Relaxed structures from a DFT study of interstitial H in amorphous In-Si oxide (In:Si = 14:1)

They can include metastable forms and reference structures, such as a clean host or a free molecule. Learned potentials proposed many of the starting structures, and made any amorphous part.

A periodic cell (HIn56O92Si4, charge +1), relaxed in r2SCAN:
153
Lattice="12.6 0 0 0 12.6 0 0 0 12.6" pbc="T T T"
O 3.679 5.592 0.064
O 1.365 11.482 0.331
In 6.753 11.621 0.313
O 0.603 5.468 0.418
In 5.748 6.15 0.355
In 10.33 2.177 0.472
Si 11.948 6.486 0.533
O 4.776 1.727 0.603
O 8.668 3.381 0.637
O 7.913 6.75 0.698
In 6.884 2.399 0.814
O 5.366 8.275 0.833
In 1.14 9.277 0.791
O 10.547 0.13 0.985
O 11.678 10.139 1.115
O 8.451 10.433 1.16
O 7.706 0.579 1.299
O 2.651 3.331 1.312
In 3.376 11.834 1.369
In 0.513 3.441 1.51
In 9.318 5.065 1.6
In 7.417 8.625 1.673
In 12.428 12.229 1.666
O 10.958 3.645 2.035
O 11.409 6.762 2.048
O 2.466 7.09 2.149
O 2.881 9.909 2.07
O 5.423 11.386 2.103
In 3.144 5.137 2.295
O 5.112 6.074 2.398
In 9.102 12.29 2.511
O 0.1 1.632 2.636
In 4.203 8.222 2.637
O 2.944 0.706 2.722
In 4.428 2.13 2.68
In 11.042 8.953 2.823
O 6.575 3.074 2.853
O 0.523 8.796 2.855
O 8.985 8.421 3.11
O 1.189 4.738 3.247
In 0.677 6.76 3.243
O 8.399 5.43 3.383
O 6.161 8.678 3.428
O 10.388 10.865 3.518
O 0.507 11.606 3.488
Si 5.942 11.834 3.583
In 6.275 4.939 3.658
O 5.803 0.837 3.765
O 9.257 1.399 3.776
O 4.156 3.905 3.804
O 7.509 11.463 3.76
In 11.063 2.409 3.883
In 1.872 9.995 4.041
In 1.418 0.886 4.222
In 8.687 9.981 4.567
In 7.406 2.015 4.67
In 9.074 6.903 4.653
O 3.482 8.503 4.651
O 10.988 7.867 4.809
O 5.136 11.137 4.834
O 11.551 4.107 4.934
O 2.564 11.795 5.018
O 12.07 0.929 5.263
O 6.488 6.112 5.329
O 1.137 6.746 5.275
In 11.543 11.452 5.263
O 1.856 2.651 5.367
In 5.924 8.187 5.407
In 0.945 4.566 5.506
O 0.456 9.901 5.659
In 3.806 3.266 5.805
Si 3.993 11.873 5.784
O 8.604 3.432 5.932
O 7.985 8.571 5.929
O 9.536 11.242 5.928
O 5.941 3.211 6.024
O 4.395 0.77 6.183
In 3 7.269 6.328
In 12.413 7.938 6.44
O 7.408 0.875 6.581
O 9.143 6.177 6.61
In 10.519 4.472 6.677
O 2.931 5.144 6.707
In 7.223 4.836 6.829
O 3.713 10.815 7.001
O 4.891 7.831 7.117
O 12.385 5.391 7.248
In 8.158 11.615 7.343
In 12.435 1.181 7.383
In 1.463 10.831 7.361
O 11.98 11.625 7.417
O 1.727 0.341 7.504
O 1.739 8.492 7.521
In 8.879 2.141 7.647
O 10.905 2.521 7.557
In 5.679 1.613 7.676
In 9.208 8.018 7.781
O 3.846 2.838 7.876
O 11.273 8.348 8.08
O 9.138 4.293 8.384
O 5.948 5.134 8.518
O 9.258 10.077 8.469
O 9.31 0.3 8.593
O 6.657 11.074 8.651
O 0.723 2.742 8.846
In 3.717 4.682 8.836
In 4.59 10.961 8.833
In 2.56 1.561 8.92
O 4.549 0.415 9.095
O 7.212 2.34 9.088
In 0.474 4.939 9.129
In 5.562 7.304 9.067
O 7.573 7.978 9.17
In 10.812 11.384 9.176
O 2.146 10.613 9.423
O 3.554 6.668 9.478
In 2.355 8.465 9.523
O 9.965 6.578 9.612
Si 9.735 4.959 9.723
O 4.506 9.134 9.781
O 12.22 0.285 9.862
O 0.704 6.987 9.991
In 7.87 9.958 10.048
O 11.224 4.398 10.175
In 11.485 8.157 10.228
In 6.58 4.096 10.336
In 8.356 0.839 10.404
In 11.893 2.269 10.391
O 4.599 3.077 10.367
O 2.136 4.537 10.374
O 11.884 10.248 10.669
O 8.523 4.861 10.809
In 1.108 11.794 10.836
O 2.468 0.892 10.898
O 9.136 11.517 10.914
O 9.897 2.017 11.004
O 6.222 6.48 10.951
In 8.283 7.014 11.149
In 4.589 0.814 11.177
O 9.56 8.693 11.251
O 6.643 0.679 11.498
In 2.082 6.327 11.589
O 6.637 9.909 11.695
H 10.885 5.074 11.763
O 2.508 8.526 11.811
In 4.574 9.364 11.86
In 3.782 3.541 12.186
O 4.378 11.467 12.164
O 12.339 2.429 12.415
O 6.015 4.082 12.434
O 10.621 5.743 12.446
O 12.342 7.85 12.38
In 10.171 10.448 12.35

A periodic cell (HIn56O92Si4, charge +1), relaxed in HSE06:
153
Lattice="12.6 0 0 0 12.6 0 0 0 12.6" pbc="T T T"
O 3.686 5.596 0.029
In 5.737 6.177 0.334
O 1.34 11.478 0.33
In 6.752 11.612 0.317
O 0.614 5.486 0.402
In 10.342 2.194 0.488
Si 11.961 6.498 0.54
O 4.819 1.766 0.629
O 8.68 3.385 0.659
O 7.899 6.757 0.695
In 6.904 2.414 0.846
O 5.363 8.304 0.835
In 1.128 9.289 0.77
O 10.547 0.181 1.049
O 11.647 10.151 1.107
O 8.424 10.405 1.144
O 7.699 0.572 1.296
O 2.646 3.356 1.29
In 3.37 11.819 1.389
In 0.521 3.454 1.511
In 9.332 5.065 1.605
In 7.415 8.604 1.699
In 12.413 12.227 1.668
O 10.965 3.652 2.04
O 11.445 6.769 2.06
O 2.868 9.906 2.058
O 5.423 11.394 2.116
O 2.499 7.063 2.169
In 3.158 5.118 2.303
O 5.125 6.047 2.367
In 9.09 12.301 2.519
O 0.112 1.647 2.638
In 4.192 8.231 2.638
O 2.958 0.717 2.706
In 4.463 2.105 2.705
O 0.531 8.806 2.832
In 11.055 8.975 2.818
O 6.618 3.073 2.889
O 9.002 8.431 3.111
O 1.193 4.752 3.244
In 0.715 6.779 3.241
O 8.421 5.475 3.372
O 6.142 8.621 3.443
O 10.393 10.881 3.522
O 0.514 11.621 3.474
In 6.309 4.953 3.62
Si 5.95 11.827 3.593
O 5.838 0.831 3.779
O 9.263 1.395 3.797
O 4.177 3.879 3.791
O 7.511 11.43 3.758
In 11.071 2.398 3.871
In 1.861 10.016 4.034
In 1.429 0.903 4.205
In 9.149 6.906 4.646
O 3.395 8.518 4.618
In 8.715 9.978 4.567
In 7.42 2.01 4.702
O 11.002 7.922 4.802
O 5.132 11.147 4.838
O 11.53 4.087 4.931
O 2.568 11.818 4.999
O 12.095 0.929 5.259
O 1.872 2.675 5.348
O 6.452 6.05 5.333
O 1.099 6.741 5.284
In 11.539 11.478 5.27
In 5.993 8.121 5.414
In 0.92 4.563 5.486
O 0.454 9.953 5.669
In 3.805 3.303 5.81
Si 3.985 11.882 5.779
O 8.027 8.542 5.902
O 9.543 11.233 5.929
O 8.576 3.424 5.959
O 5.922 3.187 6.065
O 4.397 0.766 6.192
In 2.994 7.294 6.304
In 12.424 7.999 6.417
O 7.416 0.873 6.605
O 9.152 6.161 6.589
In 10.51 4.444 6.677
O 2.961 5.174 6.68
In 7.205 4.815 6.832
O 3.684 10.835 7.002
O 4.901 7.834 7.082
O 12.393 5.293 7.247
In 12.428 1.191 7.38
In 1.448 10.86 7.38
In 8.191 11.624 7.352
O 11.965 11.653 7.437
O 1.711 0.357 7.531
O 10.876 2.488 7.519
O 1.736 8.492 7.506
In 5.666 1.617 7.676
In 8.862 2.14 7.678
In 9.207 8.001 7.775
O 3.824 2.853 7.888
O 11.264 8.285 8.056
O 9.149 4.287 8.39
O 5.948 5.134 8.531
O 9.279 10.067 8.471
O 9.3 0.3 8.626
O 6.681 11.021 8.595
In 3.709 4.717 8.8
In 4.638 10.961 8.788
In 2.556 1.575 8.932
O 0.686 2.704 8.883
O 4.569 0.399 9.095
O 7.203 2.333 9.101
In 0.445 4.92 9.134
In 5.555 7.327 9.056
O 7.568 7.975 9.138
In 10.811 11.383 9.2
O 3.562 6.696 9.443
O 2.062 10.584 9.424
In 2.339 8.466 9.512
O 9.958 6.57 9.624
Si 9.729 4.955 9.731
O 4.479 9.166 9.766
O 12.195 0.255 9.946
O 0.693 6.99 9.992
In 7.874 9.945 10.031
O 11.21 4.39 10.19
In 11.474 8.142 10.208
In 6.57 4.071 10.324
O 2.135 4.571 10.297
In 8.363 0.822 10.438
In 11.883 2.247 10.422
O 4.595 3.05 10.397
O 11.833 10.203 10.664
O 8.501 4.863 10.797
In 1.12 11.795 10.845
O 2.488 0.866 10.881
O 6.211 6.539 10.948
O 9.131 11.496 10.926
O 9.893 2.002 11.033
In 8.264 7.003 11.145
In 4.596 0.809 11.177
O 9.527 8.667 11.236
O 6.639 0.646 11.492
In 2.084 6.317 11.565
O 6.601 9.959 11.639
H 10.892 5.088 11.782
O 2.508 8.52 11.806
In 4.566 9.38 11.848
In 3.852 3.547 12.225
O 4.356 11.478 12.191
In 10.147 10.385 12.334
O 12.334 2.458 12.426
O 6.049 4.101 12.424
O 12.331 7.865 12.388
O 10.631 5.749 12.467

A periodic cell (HIn56O92Si4, charge -1), relaxed in r2SCAN:
153
Lattice="12.6 0 0 0 12.6 0 0 0 12.6" pbc="T T T"
O 3.645 5.627 0.031
In 5.706 6.123 0.304
In 6.72 11.592 0.332
In 10.297 2.155 0.449
O 0.376 5.401 0.445
O 1.342 11.406 0.398
O 4.766 1.677 0.625
O 8.614 3.327 0.589
Si 11.749 6.488 0.591
In 6.824 2.365 0.691
O 7.767 6.732 0.748
O 5.324 8.238 0.835
In 1.138 9.249 0.861
O 10.524 0.087 0.975
O 2.546 3.364 1.148
O 11.651 10.099 1.13
O 8.422 10.421 1.159
O 7.7 0.562 1.281
In 3.353 11.791 1.435
In 0.456 3.419 1.458
In 9.246 5.042 1.518
In 7.372 8.627 1.683
In 12.41 12.22 1.68
O 10.918 3.61 2.014
O 2.414 7.051 1.997
O 2.894 9.87 2.123
In 3.132 5.057 2.244
O 11.469 6.815 2.185
O 5.43 11.392 2.169
O 5.075 6.014 2.406
In 9.075 12.281 2.521
O 0.082 1.632 2.638
In 4.159 8.142 2.634
O 2.953 0.74 2.7
In 4.541 2.05 2.674
O 6.556 3.047 2.739
In 11.05 8.934 2.844
O 0.542 8.816 2.932
O 8.953 8.418 3.095
In 0.744 6.753 3.244
O 1.226 4.721 3.259
O 8.433 5.304 3.368
O 6.087 8.719 3.369
O 10.444 10.903 3.504
O 0.55 11.641 3.496
Si 6.008 11.787 3.637
O 4.084 3.804 3.723
In 6.244 4.868 3.702
O 5.899 0.795 3.828
O 9.27 1.402 3.773
O 7.561 11.359 3.787
In 11.065 2.447 3.884
In 1.906 10.006 4.09
In 1.444 0.932 4.198
In 8.969 6.884 4.603
O 3.42 8.435 4.644
In 8.88 9.963 4.642
In 7.455 2.062 4.666
O 10.804 8.141 4.929
O 5.203 11.118 4.911
O 11.615 4.099 4.972
O 2.642 11.849 4.973
O 6.731 6.302 5.178
O 12.113 0.99 5.285
O 1.087 6.777 5.297
In 5.974 8.33 5.349
In 11.588 11.533 5.262
O 1.903 2.617 5.416
In 1.029 4.572 5.51
O 6.057 3.515 5.597
O 0.471 9.994 5.666
In 3.895 3.207 5.759
Si 4.029 11.896 5.801
O 9.56 11.432 5.9
O 8.724 3.415 5.973
O 8.003 8.673 5.98
O 4.474 0.786 6.204
In 12.409 8.044 6.409
O 3.002 5.102 6.547
In 3.053 7.286 6.471
O 7.369 0.98 6.644
O 9.262 6.19 6.566
In 10.627 4.459 6.748
In 7.382 4.936 6.69
O 3.685 10.833 6.993
O 4.99 8.046 7.051
O 12.495 5.33 7.29
In 8.15 11.656 7.317
In 12.546 1.225 7.407
In 1.466 10.86 7.42
O 12.008 11.673 7.427
O 1.688 8.565 7.494
O 1.811 0.366 7.601
In 8.9 2.209 7.736
O 10.968 2.495 7.666
In 9.247 8.043 7.743
O 4.027 2.858 7.835
In 5.674 1.471 7.863
O 11.292 8.343 8.098
O 6.17 5.276 8.309
O 9.236 4.324 8.437
O 9.286 10.13 8.427
O 9.237 0.335 8.618
O 6.663 11.034 8.599
In 3.734 4.726 8.74
O 3.493 6.784 8.773
In 4.602 10.829 8.807
O 0.835 2.757 8.929
In 5.643 7.32 8.953
O 4.54 0.248 9.149
In 2.641 1.581 9.083
O 7.165 2.407 9.146
O 7.652 7.994 9.125
In 0.512 4.956 9.2
In 10.789 11.433 9.166
O 2.133 10.524 9.448
In 2.318 8.401 9.515
O 10.04 6.577 9.69
Si 9.824 4.956 9.817
O 4.504 9.033 9.792
O 12.18 0.275 9.864
O 0.702 7.022 10.032
In 7.899 9.935 10.029
In 6.6 4.277 10.207
O 11.304 4.351 10.162
H 4.771 4.847 10.229
In 11.479 8.153 10.261
In 8.312 0.839 10.449
In 11.88 2.259 10.376
O 4.144 2.547 10.394
O 2.19 4.73 10.422
O 11.867 10.252 10.68
O 8.54 4.864 10.826
O 2.357 0.617 10.947
O 6.285 6.621 10.927
O 9.136 11.521 10.904
In 1.012 11.667 10.856
O 9.866 2.019 10.98
In 4.473 0.665 11.282
In 8.391 6.994 11.264
O 9.556 8.744 11.252
O 6.588 0.619 11.494
O 6.63 9.91 11.661
In 1.868 6.388 11.835
O 2.499 8.506 11.821
In 4.582 9.298 11.852
In 3.678 3.605 12.027
O 5.927 4.036 12.255
O 4.393 11.368 12.273
O 12.315 2.3 12.415
O 12.391 7.796 12.441
In 10.146 10.484 12.38
O 10.337 6.029 12.59

A periodic cell (HIn56O92Si4, charge -1), relaxed in HSE06:
153
Lattice="12.6 0 0 0 12.6 0 0 0 12.6" pbc="T T T"
O 10.346 6.034 0.026
In 5.701 6.144 0.28
In 6.71 11.586 0.34
O 0.392 5.427 0.432
O 1.309 11.388 0.406
In 10.316 2.16 0.462
O 4.779 1.747 0.626
O 8.634 3.317 0.618
Si 11.765 6.506 0.598
In 6.844 2.374 0.704
O 7.754 6.746 0.739
O 5.32 8.261 0.821
In 1.127 9.246 0.848
O 10.518 0.123 1.032
O 2.532 3.399 1.134
O 11.61 10.104 1.131
O 8.384 10.392 1.141
O 7.677 0.55 1.296
In 0.461 3.431 1.459
In 9.274 5.028 1.526
In 3.338 11.773 1.462
In 7.367 8.606 1.706
In 12.388 12.197 1.698
O 10.936 3.606 2.02
O 2.443 7.031 2.018
O 2.881 9.863 2.118
O 11.503 6.83 2.192
O 5.421 11.406 2.192
In 3.14 5.048 2.251
O 5.088 5.996 2.378
In 9.062 12.303 2.54
O 0.095 1.633 2.638
In 4.152 8.146 2.625
O 2.973 0.749 2.686
In 4.578 2.033 2.694
O 6.58 3.039 2.756
In 11.056 8.944 2.847
O 0.546 8.829 2.916
O 8.96 8.424 3.1
In 0.769 6.769 3.244
O 1.231 4.737 3.26
O 8.45 5.334 3.349
O 6.068 8.691 3.374
O 10.445 10.918 3.51
O 0.561 11.648 3.494
O 4.1 3.79 3.708
In 6.26 4.867 3.674
Si 6.013 11.788 3.653
O 9.272 1.41 3.799
O 7.561 11.344 3.786
O 5.922 0.795 3.85
In 11.081 2.429 3.875
In 1.899 10.014 4.089
In 1.46 0.94 4.184
In 9.003 6.885 4.596
O 3.361 8.431 4.616
In 8.893 9.965 4.636
In 7.46 2.07 4.696
O 10.809 8.168 4.919
O 5.211 11.129 4.929
O 11.605 4.067 4.974
O 2.659 11.858 4.954
O 6.745 6.282 5.153
O 12.141 0.981 5.283
O 1.038 6.771 5.297
In 6.018 8.289 5.346
In 11.585 11.548 5.273
O 1.923 2.635 5.386
In 1.011 4.568 5.494
O 6.049 3.526 5.59
O 0.472 10.028 5.68
In 3.892 3.251 5.762
Si 4.028 11.906 5.805
O 9.562 11.419 5.901
O 8.7 3.418 6.002
O 8.028 8.654 5.953
O 4.477 0.786 6.219
In 3.048 7.293 6.442
In 12.41 8.08 6.391
O 2.997 5.126 6.533
O 9.27 6.184 6.549
O 7.368 0.995 6.671
In 10.619 4.437 6.74
In 7.377 4.945 6.673
O 4.99 8.022 7.011
O 3.666 10.855 7.003
O 12.496 5.252 7.285
In 8.18 11.683 7.324
In 12.535 1.229 7.406
In 1.452 10.878 7.438
O 11.995 11.693 7.445
O 1.692 8.543 7.47
O 1.793 0.376 7.618
O 10.942 2.469 7.632
In 9.24 8.046 7.727
In 8.883 2.223 7.767
O 4.015 2.875 7.841
In 5.659 1.492 7.87
O 11.278 8.299 8.074
O 6.209 5.301 8.303
O 9.257 4.329 8.445
O 9.303 10.136 8.43
O 6.693 11.003 8.55
O 9.224 0.347 8.648
In 3.719 4.737 8.75
O 3.528 6.794 8.785
In 4.661 10.835 8.767
In 5.644 7.33 8.938
O 0.803 2.72 8.957
In 2.621 1.572 9.106
O 7.644 8.011 9.084
O 4.572 0.239 9.158
O 7.154 2.416 9.155
In 0.489 4.939 9.194
In 10.781 11.44 9.187
O 2.025 10.477 9.443
In 2.312 8.389 9.492
O 10.047 6.575 9.715
Si 9.835 4.958 9.824
O 4.483 9.069 9.773
O 12.153 0.252 9.928
O 0.693 7.028 10.029
In 7.903 9.928 10.013
In 6.624 4.297 10.188
O 11.304 4.339 10.169
H 4.793 4.797 10.213
In 11.476 8.152 10.241
In 11.874 2.242 10.401
O 4.08 2.522 10.424
O 2.182 4.754 10.354
In 8.312 0.828 10.478
O 11.824 10.229 10.682
O 8.553 4.863 10.829
O 2.372 0.538 10.924
O 6.302 6.636 10.911
O 9.126 11.509 10.918
In 0.988 11.637 10.867
O 9.865 1.999 11.006
O 9.525 8.73 11.237
In 4.472 0.653 11.286
In 8.396 6.98 11.277
O 6.585 0.627 11.512
O 6.585 9.978 11.595
In 1.885 6.365 11.799
O 2.503 8.488 11.82
In 4.57 9.32 11.836
In 3.76 3.581 12.08
O 5.968 4.051 12.243
O 4.383 11.382 12.314
O 12.313 2.329 12.421
O 12.376 7.819 12.444
In 10.111 10.437 12.376
O 3.658 5.617 12.596

A periodic cell (HIn56O92Si4, charge -1), relaxed in r2SCAN:
153
Lattice="12.6 0 0 0 12.6 0 0 0 12.6" pbc="T T T"
O 3.616 5.697 0.02
In 5.709 6.163 0.321
O 1.353 11.46 0.339
In 6.688 11.681 0.316
O 0.445 5.386 0.443
In 10.325 2.164 0.474
Si 11.797 6.458 0.548
O 8.64 3.349 0.639
O 7.795 6.782 0.727
O 4.931 1.385 0.814
O 5.324 8.281 0.812
In 1.137 9.285 0.819
In 6.853 2.387 0.866
O 10.578 0.098 0.99
O 11.663 10.1 1.112
O 7.815 0.587 1.197
O 8.426 10.462 1.171
O 2.743 3.349 1.344
In 3.419 11.857 1.416
In 0.553 3.406 1.515
In 9.332 5.063 1.523
In 7.386 8.667 1.651
In 12.473 12.261 1.668
O 10.97 3.609 2.018
O 11.465 6.802 2.128
O 2.452 7.094 2.08
O 2.89 9.924 2.078
O 5.443 11.332 2.16
In 3.172 5.143 2.294
O 5.103 6.1 2.394
In 9.109 12.29 2.508
In 4.188 8.231 2.615
O 2.874 0.718 2.733
O 0.111 1.633 2.681
In 4.364 2.146 2.665
In 11.045 8.936 2.833
O 6.63 3.059 2.912
O 0.538 8.815 2.88
O 8.962 8.431 3.1
In 0.708 6.758 3.215
O 1.227 4.734 3.25
O 8.459 5.409 3.334
O 6.143 8.702 3.397
O 10.396 10.861 3.52
O 0.504 11.608 3.509
In 6.329 4.958 3.593
Si 5.961 11.826 3.624
O 5.779 0.825 3.789
O 9.259 1.39 3.787
O 4.211 3.923 3.806
O 7.536 11.481 3.78
In 11.06 2.415 3.89
In 1.881 9.997 4.045
In 1.414 0.862 4.284
In 9.045 6.898 4.63
O 3.464 8.488 4.622
In 8.72 9.982 4.577
In 7.402 2.012 4.694
O 11.567 4.11 4.941
O 10.922 7.949 4.859
O 5.213 11.112 4.91
O 2.649 11.768 4.979
O 6.61 6.162 5.239
O 12.057 0.92 5.291
O 1.893 2.652 5.337
O 1.126 6.748 5.251
In 11.535 11.447 5.268
In 5.947 8.226 5.367
In 0.973 4.563 5.483
O 0.455 9.899 5.65
In 3.839 3.259 5.782
Si 4.033 11.851 5.822
O 8.637 3.443 5.942
O 7.99 8.593 5.938
O 9.52 11.28 5.934
O 5.96 3.226 6.054
O 4.429 0.74 6.246
In 3.027 7.262 6.321
In 12.409 7.927 6.433
O 7.405 0.901 6.599
O 2.968 5.14 6.629
O 9.187 6.187 6.599
In 10.561 4.475 6.709
In 7.282 4.877 6.777
O 3.716 10.815 7.048
O 4.93 7.869 7.057
O 12.443 5.377 7.245
In 8.123 11.63 7.347
O 1.694 0.29 7.374
In 12.389 1.114 7.441
In 1.445 10.774 7.356
O 11.949 11.563 7.425
O 10.918 2.504 7.533
O 1.729 8.45 7.475
In 5.694 1.677 7.731
In 8.891 2.171 7.677
O 3.799 2.819 7.843
In 9.219 8.025 7.775
O 11.275 8.338 8.09
O 9.229 4.319 8.429
O 6.063 5.246 8.409
O 9.232 10.082 8.461
O 9.271 0.309 8.605
O 6.642 11.041 8.654
In 2.559 1.451 8.822
In 3.781 4.71 8.769
O 0.778 2.696 8.869
In 4.579 11.015 8.892
In 5.635 7.332 9.017
O 7.259 2.381 9.093
In 0.525 4.913 9.129
O 4.594 0.48 9.163
O 3.618 6.71 9.232
O 7.633 7.971 9.191
In 10.748 11.383 9.176
O 2.085 10.496 9.379
In 2.382 8.399 9.485
O 10.041 6.553 9.687
O 12.167 0.27 9.79
Si 9.848 4.924 9.804
O 4.53 9.145 9.778
O 0.714 7.01 9.964
O 11.333 4.32 10.123
In 7.864 9.939 10.074
O 4.757 3.463 10.181
In 6.66 4.227 10.307
In 11.489 8.131 10.253
In 8.325 0.867 10.432
In 11.949 2.241 10.437
O 2.159 4.661 10.4
O 2.381 0.512 10.656
O 11.854 10.239 10.676
In 0.978 11.622 10.801
O 8.597 4.81 10.854
O 6.304 6.434 10.924
O 9.129 11.528 10.909
O 9.925 1.987 11.013
In 4.454 0.842 11.298
In 8.419 6.958 11.26
O 9.562 8.733 11.262
O 6.562 0.669 11.436
H 3.038 2.112 11.664
In 1.875 6.398 11.727
O 6.627 9.932 11.723
O 2.487 8.553 11.803
In 4.549 9.372 11.851
In 3.709 3.71 12.002
O 4.373 11.452 12.198
O 12.428 7.769 12.393
In 10.137 10.489 12.389
O 12.392 2.28 12.468
O 5.899 4.047 12.527
O 10.39 5.986 12.538

A periodic cell (HIn56O92Si4, charge -1), relaxed in HSE06:
153
Lattice="12.6 0 0 0 12.6 0 0 0 12.6" pbc="T T T"
O 3.665 5.593 0.012
In 5.714 6.214 0.304
O 1.309 11.41 0.347
In 6.695 11.644 0.304
O 0.477 5.442 0.401
In 10.378 2.18 0.469
Si 11.816 6.489 0.526
O 8.729 3.369 0.707
O 4.974 1.712 0.762
O 7.788 6.82 0.758
O 5.309 8.316 0.82
In 1.122 9.241 0.794
O 10.572 0.147 1.033
In 6.943 2.469 0.982
O 11.615 10.114 1.122
O 7.776 0.59 1.176
O 8.385 10.447 1.156
O 2.727 3.337 1.35
In 0.575 3.412 1.494
In 3.349 11.777 1.45
In 9.434 5.064 1.591
In 7.376 8.659 1.693
In 12.429 12.199 1.689
O 11.036 3.612 2.033
O 11.489 6.8 2.117
O 2.483 7.053 2.106
O 2.863 9.877 2.091
O 5.416 11.403 2.157
In 3.189 5.115 2.301
O 5.114 6.091 2.381
In 9.085 12.322 2.497
In 4.181 8.213 2.626
O 2.893 0.705 2.692
O 0.13 1.61 2.651
In 4.373 2.12 2.701
In 11.053 8.956 2.841
O 0.538 8.807 2.856
O 6.738 3.104 3.003
O 8.977 8.464 3.111
O 1.23 4.729 3.235
In 0.725 6.752 3.196
O 8.499 5.481 3.342
O 6.123 8.682 3.424
O 10.39 10.89 3.518
O 0.509 11.594 3.511
In 6.375 5.005 3.566
Si 5.949 11.861 3.623
O 5.804 0.863 3.789
O 9.268 1.396 3.793
O 4.234 3.893 3.802
O 7.519 11.488 3.756
In 11.088 2.381 3.866
In 1.862 9.985 4.059
In 1.423 0.866 4.252
In 9.108 6.937 4.642
O 3.409 8.489 4.605
In 8.709 10.013 4.559
In 7.427 2.03 4.745
O 10.958 7.97 4.844
O 11.556 4.064 4.937
O 5.199 11.157 4.905
O 2.646 11.786 4.943
O 1.1 6.723 5.232
O 12.081 0.914 5.268
O 1.915 2.661 5.307
O 6.572 6.135 5.252
In 11.524 11.461 5.274
In 5.99 8.185 5.391
In 0.951 4.547 5.452
O 0.446 9.923 5.674
In 3.836 3.3 5.815
Si 4.007 11.877 5.813
O 8.023 8.586 5.9
O 9.511 11.284 5.919
O 8.605 3.452 5.979
O 5.937 3.223 6.115
O 4.414 0.755 6.248
In 3.022 7.249 6.281
In 12.425 7.93 6.424
O 7.409 0.916 6.625
O 2.968 5.15 6.636
O 9.193 6.19 6.585
In 10.535 4.45 6.685
In 7.264 4.886 6.784
O 4.913 7.863 7.043
O 3.672 10.841 7.037
O 12.419 5.328 7.21
O 1.669 0.288 7.374
In 12.376 1.131 7.414
In 1.399 10.792 7.38
O 11.908 11.607 7.43
In 8.165 11.657 7.355
O 10.873 2.48 7.494
O 1.733 8.391 7.45
In 5.679 1.695 7.739
In 8.863 2.188 7.729
In 9.22 8.03 7.769
O 3.777 2.829 7.892
O 11.272 8.292 8.071
O 9.226 4.335 8.429
O 6.083 5.277 8.417
O 9.261 10.091 8.464
O 9.246 0.323 8.648
O 6.681 10.988 8.582
In 2.531 1.439 8.823
O 0.724 2.642 8.845
In 3.757 4.712 8.836
In 4.662 11.008 8.806
In 5.633 7.345 9.015
O 4.598 0.453 9.128
O 7.242 2.382 9.126
In 0.479 4.907 9.085
O 7.607 8.005 9.106
In 10.73 11.407 9.202
O 3.65 6.715 9.342
O 1.879 10.401 9.375
In 2.355 8.372 9.468
O 10.038 6.562 9.709
Si 9.847 4.937 9.798
O 4.468 9.2 9.753
O 12.133 0.251 9.857
O 0.704 7.002 9.981
O 11.319 4.311 10.1
In 7.866 9.917 10.055
O 4.792 3.565 10.248
In 11.493 8.135 10.237
In 6.689 4.281 10.297
O 2.107 4.633 10.277
In 11.922 2.234 10.422
In 8.298 0.856 10.477
O 2.386 0.412 10.602
O 11.781 10.229 10.697
In 0.931 11.593 10.814
O 8.616 4.808 10.861
O 6.361 6.501 10.928
O 9.097 11.511 10.931
O 9.906 1.969 11.033
O 9.519 8.72 11.242
In 4.432 0.749 11.262
In 8.456 6.933 11.329
O 6.508 0.518 11.377
H 3.132 2.106 11.533
In 1.97 6.285 11.647
O 6.574 9.949 11.656
O 2.498 8.488 11.819
In 4.526 9.376 11.831
In 3.987 3.548 12.193
O 4.331 11.451 12.263
O 12.396 2.343 12.433
O 12.349 7.834 12.386
In 10.108 10.434 12.372
O 6.074 4.132 12.555
O 10.398 5.986 12.562
